PBE run on zirconium monoarsenide (ZrAs) (Fm-3m, No. 225) finished: N(E) within ~0.4 eV of EF = 0.525 states/eV per atom